Simulation summary

Compound & Space group & Case & Method & Remark & Result \\
\hline
P21/c polymorph of HfO$_{2}$ with an overall cation-site La occupancy of 6.25%, a compensating O-site vacancy fraction of 1.56% and the dopants ordered to fill contiguous cation planes one at a time, perpendicular to the polar polymorph's c axis & - & no applied stress or strain, modeled with a Hf$_{30}$La$_{2}$O$_{63}$ cell & LDA & - & ⟨ε^S⟩, static relative permittivity 17.9; smallest principal component of the clamped static dielectric tensor 14.9; intermediate principal value of the clamped static dielectric tensor 18.6; largest principal static ε$_{r}$ at constant strain 20.3 \\
elementary step AlH(CH$_{3}$)$_{2}$Cl* + * → AlH(CH$_{3}$)Cl* + CH$_{3}$* on Al-terminated NiAl(100) & - & - & r2SCAN+rVV10//rev-vdW-DF2 & the same calculation in rev-vdW-DF2 missed its lab check; a bond is so stretched that an adsorbate may be little more than its pieces; the path may not begin at the reactant's pose; no saddle, as the path falls straight to the products; the top lies below the separated reactants or products & ΔE$_{max}$ of the proposed path vs. adsorbed reactant -0.09 eV \\
C & Fd$\bar{3}$m, #227 & As–C defect pair (As$_{C}$–C$_{i}$), net charge +2, electron spin 1/2, roughly Cs local symmetry & r2SCAN on HSE06 geometries & - & spin population summed over all As atoms 0.01 electrons; spin population summed over all C atoms 0.99 electrons \\
A-La$_{2}$O$_{3}$ & - & Si–H defect pair (Si$_{La}$–H$_{i}$), charge -2, C1 symmetry, local vibrational mode: the 3rd highest of 5 & HSE06 at r2SCAN's lattice & the structure may be metastable in r2SCAN & harmonic vibrational frequency 814 cm⁻¹ \\
decomposition of chemisorbed or physisorbed Al(CH$_{3}$)$_{2}$ClF to surface-bound Al(CH$_{3}$)$_{2}$F and Cl on Al/Ru-terminated RuAl(110) & - & - & harmonic transition-state theory on r2SCAN+rVV10//rev-vdW-DF2 & the same calculation in rev-vdW-DF2 missed its lab check on barriers; an adsorbate has partly split; the slab's lower magnetic state isn't used & log₁₀ of the forward rate constant k$_{f}$ (s⁻¹) at 200 °C 12.1; log₁₀ of the forward rate constant k$_{f}$ (s⁻¹) at 300 °C 12.2; log₁₀ of the forward rate constant k$_{f}$ (s⁻¹) at 400 °C 12.2 \\
WS2 & - & recoiling S atom, 2H polytype, bonded to 3 W, 150-atom cell at 0 K, at r2SCAN+rVV10's lattice, kicked about 3° off [10-10], 65° from pointing at a bonded neighbour, on a line that passes 1.4 Å from the W atom 3.7 Å ahead & r2SCAN molecular dynamics & - & peak displacement of the struck atom (22.6 eV recoil) 5.05 Å \\
Si(110) with singly terminated top-layer atoms (2.4 per nm² carrying F instead of H, any others keeping H) & - & recoil ejection of F from the surface, outward normal impulse on an outermost fluorine atom bound to 1 surface silicon atom, 1.25 nm² simulation cell at 0 K & RPBE on r2SCAN geometries & the same calculation in r2SCAN missed its lab check on differences between elements' cohesive energies & energy to remove a neutral F atom to infinity without relaxation 5.56 eV \\
β-Si$_{3}$N$_{4}$(0001) surface with 6.0 NH$_{2}$ groups and 6.0 NH groups per nm² & - & etch step (*N)2(*NH)Si(CH3) + HF(g) + H2O(g) → (*N)2SiF(CH3)···*NH2 + H2O(g) (HF adding across the Si-N back bond (to *NH), with H2O as the proton's relay), supercell cross-section 1.50 nm² & rev-vdW-DF2//r2SCAN+rVV10 & not checked against measurements; a better way to the gas may need less & desorption energy of the gas-phase product 0.67 eV \\
Zn$_{3}$MgSe$_{4}$ & P$\bar{4}$3m, #215 & Pd-on-Zn substitution (Pd$_{Zn}$), atomically ordered alloy & DD-RSH-CAM & - & d$_{min}$(Pd–Se), q = +1 2.46 Å; Pd displacement from the ideal lattice site, charge state +1 0.01 Å; d$_{min}$(Pd–Se), q = 0 2.50 Å; Pd displacement from the ideal lattice site, charge state 0 0.17 Å; d$_{min}$(Pd–Se), q = -1 2.52 Å; Pd displacement from the ideal lattice site, charge state -1 0.14 Å \\
bare (010)-oriented β-Ga$_{2}$O$_{3}$ surface & - & F atom (in F3Si; bonded to Si, and to Ga of the surface) of reacted SiF4 (split into F3Si (on Ga and O) and F (on Ga)), coverage = 0.73/nm2 & r2SCAN ΔSCF on r2SCAN+rVV10 geometries & not checked against measurements; the surface is metastable, as it has a lower form; other products may be lower & F 1s core-level shift (CLS) from the line of F bound to Si in gas-phase SiF$_{4}$ -0.69 eV; F 1s BE shift, initial-state part (reference: F bonded to Si in gas-phase SiF$_{4}$) 1.26 eV; core-hole screening part of the F 1s CLS relative to F bonded to Si in an isolated SiF$_{4}$ molecule -1.95 eV \\
clean Mo(110) surface after addition of 7.2 H/nm² & - & recoil ejection of MoH from the surface, outward normal recoil on the MoH moiety as a whole, bridging ligands shared with neighbours included, surface coordination 10 Mo-Mo/1 Mo-H/2 H-Mo, Mo 1.11 Å down from the highest atom, 0.84 nm² surface cell, 0 K, 8.089 eV, one trajectory & r2SCAN molecular dynamics & - & polar ejection angle θ as the Mo clears the surface 2 deg; lateral kinetic energy of the Mo atom as it clears the surface 0.00 eV; kinetic energy in the slab upon escape of the molybdenum atom 0.30 eV; largest substrate-atom displacement u$_{max}$ at the instant the emitted Mo gets clear 0.34 Å \\
amorphous In-Ga-Zn oxide (In:Ga:Zn = 1:4:1) & - & Ga atom (bonded to 5 O; 2.63 Å from the defect) at an O vacancy (charge +2; the missing O was bonded to 2 Ga and 1 Zn; nearest metals Ga at 1.9 Å, Zn at 2.1 Å, Ga at 2.6 Å, Ga at 3.4 Å and Ga at 3.4 Å) & r2SCAN & such values missed their lab check; a learned potential made the glass; includes a lasting rearrangement of the glass & C_Q(⁷¹Ga) 16.0 MHz; electric field gradient asymmetry parameter 0.34 \\
theta-Al$_{2}$O$_{3}$ & - & F-on-O substitution (F$_{O}$), O site surrounded by 3 Al atoms averaging 1.79 Å away, m$_{tot}$(q = 0) = 1 μB, m$_{tot}$(q = -1) = 0 μB, q = -1 not in its ground-state configuration & r2SCAN + one-dimensional multiphonon theory with HSE06 coupling & one charge is never the lowest (negative U); such values missed their lab check badly, and real capture can be far faster & direct MPE electron capture cross section at 300 K (initial charge 0) 4.1e-17 cm² \\
2H-AlN & - & Sc–vacancy defect pair (Sc$_{Al}$–v$_{N}$), lowest formation energy configuration for each q & HSE06 & not checked against measurements & lowest eigenvalue of the elastic dipole tensor in charge state -1, with the Fermi level at the VBM (positive for lattice expansion) 1.1 eV; intermediate principal value of the force dipole tensor (elastic dipole, positive for dilation of the crystal) in the -1 charge state, E$_{F}$ at the valence band top 10.1 eV; P$_{1}$ in the -1 charge state for E$_{F}$ = E$_{v}$ (elastic dipole principal values ordered P$_{1}$ ≥ P$_{2}$ ≥ P$_{3}$, positive for dilatation of the crystal) 14.3 eV \\
the aqueous cleavage of the Ti-N bond of Ti(NH2)3-NHTi(NH2)3 (a cluster model of a nitrogen-rich nitride of Ti) by acid hydrolysis with H3O⁺ & - & 3 further explicit waters, etchant at 1 mol/L, hydrolysis & r2SCAN-D4/SMD//B3LYP-D4 & this method missed its lab check; the metal has fewer neighbors than in many solids, so may react far more easily than its film; the metal may hold too few waters; ωB97M-V's barriers on metals are below measured ones; forms with a further bridge, which can be much lower, were left out & ΔG‡(25 °C, largest rise from reactants or any earlier minimum) 37.7 kJ mol⁻¹; log10 of the Eyring rate constant per bond (s⁻¹) at 25 °C and 1 M etchant 6.2 \\
diamond-cubic Ge & Fd-3m & In on Ge's site next to S on Ge's site, at the measured lattice, charge 0, spin 1/2, about C3v symmetry, nucleus: Ge with 4 Ge at 2.45 Å, 7.93 Å from the atom with the most spin, mean of 6 alike & r2SCAN on HSE06 geometries & the cell is far too small for this state; sensitive to the k-mesh; the isotropic part lacks core polarization & isotropic ⁷³Ge hyperfine constant -12.9 MHz; b(⁷³Ge) (hyperfine tensor with A∥ = a + 2b) -0.28 MHz \\
InP & F-43m & P vacancy at the In core of the Lomer edge dislocation, Burgers vector 1/2⟨110⟩, line along ⟨110⟩, glide plane (001), core structure: 5/7 ring, one defect per 16.7 Å of line & r2SCAN & this method missed its lab check in Si; includes the potential of a charged line, which depends on the cell; the crystal between the cell's cores is strongly sheared & segregation energy to the dislocation with E$_{F}$ at VBM + 0.37 eV, sign chosen so that positive means attraction 1.98 eV; segregation energy to the dislocation with E$_{F}$ at VBM + 0.61 eV, sign chosen so that positive means attraction 1.98 eV \\
2-atom Nb cluster on α-cristobalite SiO$_{2}$(101) with 4.9 F per 100 Å² & - & lowest-energy 2D structure, lying flat & r2SCAN+rVV10 & the flat form isn't level & d$_{min}$(Nb-Nb) in the cluster 2.23 Å; nearest-neighbor distance to a surface F atom 2.15 Å; Q$_{Bader}$ of the cluster 1.03 e; m$_{s}$ of the cluster (Hirshfeld, net) 0.1 μB; cluster/support interaction energy with the isolated cluster kept at its adsorbed geometry (positive for attraction) 1.55 eV \\
Al vacancy near the interface of SiO$_{2}$ on the polar faces of Al$_{0.25}$Ga$_{0.75}$N & - & site 3.1 Å inside Al$_{0.25}$Ga$_{0.75}$N from interface 1, where the metal face (0001) of Al$_{0.25}$Ga$_{0.75}$N meets SiO$_{2}$, with 4 N nearest neighbours & HISS & one site in one model; the defect moves or rebonds away from this site; not converged with the cell's size; an unsure charge correction; the same calculation in HSE06 missed its lab check & trap energy E$_{T}$ − E$_{V}$ for the +4/+3 transition, with respect to the Al$_{0.25}$Ga$_{0.75}$N valence band 0.76 eV \\
B at the Σ11 (113)[1-10] symmetric tilt grain boundary in bcc W & - & one solute atom per 1.00 nm² & r2SCAN & this method missed its lab check & segregation energy at the most stable site, relative to an interstitial site in bulk W (negative = favorable segregation) -4.48 eV \\
monoclinic HfO$_{2}$ & P2$_{1}$/c, #14 & Nb–Sc defect pair (Nb$_{Hf}$–Sc$_{Hf}$), charge -1, spin 1/2, about C1 symmetry, nucleus: Nb with 7 O at 1.96 to 2.28 Å, part of the defect and with the most spin & PBEsol on HSE06 geometries & not checked against measurements & ⁹³Nb NQCC 110 MHz \\
sinoite (Si$_{2}$N$_{2}$O) & - & Mn-on-Si substitution (Mn$_{Si}$), charge 0, spin 3/2, about C1 symmetry, nucleus: Mn with 1 O at 1.77 Å and 3 N at 1.81 to 1.84 Å, part of the defect and with the most spin & PBEsol on HSE06 geometries & - & net spin within the atom's Voronoi cell 2.557 electrons \\
indium zinc oxide (amorphous, 1 In per 1 Zn) & - & In atom (bonded to 6 O at 2.12 to 2.55 Å), undefected host, quenched structure no. 5 & r2SCAN & such values missed their lab check, which had only other elements; a learned potential made the glass & ¹¹⁵In nuclear quadrupole coupling constant (C_Q) 99 MHz; electric field gradient asymmetry parameter 0.77 \\
amorphous InGaZnO4 of low density (5.53 g/cm³) & - & O atom (bonded to 3 In; 2.95 Å from the defect) at an O vacancy with one H 2.5 Å away (charge -1; as H on metal; the missing O was bonded to 4 In; the metals nearest to the vacant site are In at 1.9 Å, In at 2.0 Å, In at 2.5 Å, In at 2.7 Å and Ga at 3.6 Å) & LAK on r2SCAN geometries & such values missed their lab check; a learned potential made the glass; metals trap two of the electrons, and in HSE06 such forms are almost never as stable as charge +1; includes a lasting rearrangement of the glass & C_Q (e²qQ/h) of ¹⁷O 3.24 MHz \\
ZrHfO$_{4}$ & Pc, #7 & La–W defect pair (La$_{Hf}$–W$_{Hf}$), polar orthorhombic phase, Hf and Zr in alternate (001) planes, charge -2, spin 3/2, about C1 symmetry, nucleus: O with 1 Hf at 2.01 Å and 2 Zr at 2.02 to 2.15 Å, 2.91 Å from the atom with the most spin & HSE06 & - & p-orbital spin population in the atom's PAW sphere 0.007 electrons \\
amorphous phase of In-Ga-Zn-O with 3:2:1 cation stoichiometry & - & O atom (bonded to 3 In; 3.24 Å from the defect) at interstitial H (charge +1; as a hydroxyl; nearest metals In at 2.3 Å, In at 2.5 Å, In at 2.6 Å, Zn at 2.7 Å and In at 2.8 Å) & LAK on r2SCAN geometries & such values missed their lab check; a learned potential made the glass & C_Q (e²qQ/h) of ¹⁷O 4.76 MHz \\
diffusion of the Si vacancy along the (103)[010] symmetric tilt grain boundary in C11b WSi2 & - & - & r2SCAN & not checked against measurements & segregation energy referenced to the identical defect in bulk WSi$_{2}$ (negative values favor segregation) -1.24 eV \\
Si vacancy near the SiO$_{2}$/Si$_{0.5}$Ge$_{0.5}$(001) interface (Si$_{0.5}$Ge$_{0.5}$ strained to Si) & - & at a depth of 2.2 Å in the Si$_{0.5}$Ge$_{0.5}$ from interface 1, with 2 Ge + 2 Si as nearest neighbors & HSE06 & one site in one model; this method missed its lab check & trap energy E$_{T}$ − E$_{V}$ for the -1/-2 transition, with respect to the Si$_{0.5}$Ge$_{0.5}$ valence band 0.68 eV; energy from the -1/-2 defect transition level up to the Si$_{0.5}$Ge$_{0.5}$ CBM 0.05 eV; (-1/-2) charge transition level above the VBM of amorphous SiO$_{2}$ 4.67 eV; depth of the (-1/-2) defect level below the conduction band edge of amorphous SiO$_{2}$ 2.80 eV \\
PtCl2(CO)2 + GeH2 → Pt(GeH2Cl)Cl(CO)2 (insertion, gas phase) & - & - & CCSD(T)//ωB97X-D3(BJ) & the same calculation in ωB97M-V missed its lab check on transition metals' reaction enthalpies & Δ$_{r}$H(298 K) -273.9 kJ mol⁻¹ \\
grain boundary diffusion of Ge along the Σ5 (210)[001] symmetric tilt grain boundary in fcc Ir & - & - & RPBE & the same calculation in r2SCAN missed its lab check & energy of Ge in the substitutional position above its ground-state configuration there 0.00 eV; energy of the Ge–vacancy pair on the Ir lattice sites above the Ge ground-state configuration there 1.04 eV; ΔE$_{int}$ for Ge (interstitial or interstitialcy, relative to the most stable Ge state there) 1.04 eV \\
gaseous SnCl3I & - & name: trichloroiodotin & binary-encounter-Bethe (BEB) theory on G0W0 levels//ωB97X-D3(BJ) & not checked against measurements & total ionisation cross section σ$_{ion}$ for 100 eV electrons 17.3 Å²; total ionisation cross section σ$_{ion}$ for 200 eV electrons 12.9 Å²; total ionisation cross section σ$_{ion}$ for 500 eV electrons 7.23 Å²; total ionisation cross section σ$_{ion}$ for 1000 eV electrons 4.29 Å² \\
C-doped AlSb (F-43m, 2.7×10²⁰ cm⁻³, 1.56% of Al sites substituted) & - & non-SOC calculation, ordered array of charge-neutral dopants, undoped r2SCAN+rVV10 cell parameters & LAK on r2SCAN geometries & not checked against measurements & calculated VBM-referenced mean energy of the in-gap impurity band (IB) for minority spin 0.94 eV; calculated low-energy edge of the spin-minority impurity band (IB) in the forbidden gap, measured from the VB top 0.63 eV; calculated in-gap impurity band (IB) upper edge for minority spin (VBM = 0) 1.03 eV; occupied fraction of the minority-spin impurity band in the gap 5 %; in-gap IB weight on C (minority spin, ↓) 15 %; weight on the first coordination shell of C of the minority-spin impurity band (IB) within the bandgap 47 % \\